* Fe3B7O14 (space group Cc): r2SCAN+U B–O nearest-neighbor distance 1.36 angstrom, Fe–O nearest-neighbor distance 1.84 angstrom